Calculated properties

crystal & symmetry & case & theory & result \\
\hline
Co2DyB2 (105) & I4/mmm, No. 139 & without spin polarization & r²SCAN & work function 3.3 eV \\
SnAg4Ge3P4H12I12 & P1, No. 1 & carriers: holes & HSE06 with spin-orbit coupling where it matters, averaged at 300 K, over all directions & mean hole mass in HSE06 0.51 mₑ \\
Y2Zr3C2N3 & I4/mmm & - & r²SCAN & density 6.38 g/cm³; energy above competing phases 55 meV/atom; cohesive energy 7.04 eV/atom; states at Fermi level 0.15 per eV per atom \\
Cu2BeSiTe4 & I-4 & - & r²SCAN & electronic permittivity by r2SCAN 10.48 \\
CaTe2O7 & Imma, No. 74 & - & r²SCAN & energy of formation -1.5 eV per atom \\
TiBe4PbO7 & F-43m, No. 216 & - & r²SCAN & density 5.82 g/cm³; energy above competing phases 27 meV/atom; cohesive energy 6.06 eV/atom \\
NiRu & Pmmn & (013) surface & r²SCAN & work function 4.8 eV \\
In2Na4Te3 & R-3m, No. 166 & - & r2SCAN+rVV10 & shear modulus 11 GPa; Young's modulus 30 GPa \\
Ti5RbN6 & P-3m1, No. 164 & - & r²SCAN & energy of formation -1.6 eV per atom \\
ZrTaIr2SnSb & P-4m2 & - & r²SCAN & net moment 0.0 μB per atom \\
Ag2BaSiO4 (010) & I222, No. 23 & slab: large & the study of adsorption in HSE06 (starting from r2SCAN's structures) & adsorption energy of CO by HSE06 -0.55 eV \\
TlNi2GeO3(AsO4) & R-3 & - & r2SCAN+U+rVV10 & energy above competing phases 21 meV/atom \\